DFT results

crystal; space group; theory; ΔHf [eV/atom]; experiment
Ga₃NiSi₂Y₃; P6̄2m; DFT (r2SCAN); -0.73; -
CaIn7Sn; Fmm2; DFT (r2SCAN); -0.16; -
Ba₂BiO₆Pt; Fm3̄m; DFT (r2SCAN); -1.80; -
BRbSe₃Tl₂; P1̄; r2SCAN+rVV10; -0.62; -
MgGa2Te2S2; R-3m; r2SCAN+rVV10; -0.87; -
InLiTe₂; R3̄m; r2SCAN+rVV10; -0.66; -
BrF₃Pb₂; C2/m; DFT (r2SCAN); -2.20; -
Ca2Pb7F18; P42/mnm; DFT-PBEsol; -2.68; -
BaCaO₆Ti₂; R3; DFT (r2SCAN); -3.38; -
Ho2AlGe2; Immm; DFT (r2SCAN); -0.81; -
AlFO₃Te; P3; DFT (r2SCAN); -2.25; -
B₂Rh₃Sc; P6̄2m; DFT (r2SCAN); -0.71; -
H₄Ir₂LaY; Amm2; DFT (r2SCAN); -0.71; -
HgS₄Zn₃; I4̄2m; DFT (r2SCAN); -0.78; -
LiMg2Pt3Sb3; P3m1; DFT (r2SCAN); -0.74; -
Ca₃N₄U; I4/mmm; r2SCAN+rVV10; -1.55; -
BaCuS₃Y; Cmcm; DFT (r2SCAN); -1.99; -
NbSe₂Te₆W₃; Pmm2; r2SCAN+rVV10; -0.30; -
titanite (CaO₅SiTi); C2/c; r2SCAN+rVV10; -3.38; CaO5SiTi (sphene): formation enthalpy = -2598.7 kJ/mol, or -3.3667 eV/atom (298 K)
AlLiO₄Si; I4̄; hybrid DFT (HSE06); -2.88; AlLiO4Si (phase not stated): formation enthalpy = -2124.2 kJ/mol, or -3.1451 eV/atom (298 K)
LaO₃PdRb; C2/m; DFT (r2SCAN); -2.17; -
Hg₂IInSe₃; P2₁; r2SCAN+rVV10; -0.42; -
AlInN₂; I4̄2d; hybrid DFT (HSE06); -0.68; -
B₂Mo₂Ru; P4/mbm; DFT (r2SCAN); -0.32; -